DFT results

* Al2O3(0001) (α phase, clean surface), surface Al atom (bonded to 5 O; 0.7 Å below the adsorbate-free surface's top heavy atom) beside reacted SiH2 (split into Si (on O) and 2 × H (on Al)), areal coverage of 0.73 per square nanometer: r2SCAN on r2SCAN+rVV10 geometries (remark: other products may be lower) ground-state Bader charge of Al 2.48 e, Q_Bader of Al (final state, incl. core-hole charge) 2.92 e